formula  case  method  remark  ⁷¹Ga NMR quadrupolar coupling parameter C_Q [MHz]  electric field gradient asymmetry parameter
amorphous In-Ga oxide (In:Ga = 1:5)  Ga atom (bonded to 5 O; 3.65 Å from the defect) at an O vacancy holding one H (charge +1; as H on metal; the missing O was bonded to 3 Ga; nearest metals Ga at 1.5 Å, Ga at 1.9 Å, Ga at 3.4 Å, Ga at 3.6 Å and Ga at 3.6 Å)  r²SCAN  such values missed their lab check; a learned potential made the glass; includes a lasting rearrangement of the glass  17.7  0.35